When TiMoWAl (P4mm) is calculated with PBEsol, the bulk modulus B is 192 GPa.
When SrCa2PbTe3Se (Pm) is calculated with PBEsol, the bulk modulus B is 41 GPa.
We ran PBEsol on Nb4SSe3 (P-6m2) and found that its bulk modulus B is 161 GPa.
We ran GFN1-xTB (tight binding) on NbTi5C6 (P-3m1) and found that its bulk modulus B is 268 GPa.
We ran Stillinger-Weber (force field) on CdHg3Se2Te2 (Pmm2) and found that its bulk modulus B is 47 GPa.
We ran SevenNet-l3i5 (machine-learned potential) on MgZn3Te3Se (Amm2) and found that its bulk modulus B is 42 GPa.
We ran PBEsol on HfSi6C2Ge5 (R3m) and found that its bulk modulus B is 96 GPa.
When HfPd2Sr (P4/mmm) is calculated with HISS, the bulk modulus B is 79 GPa.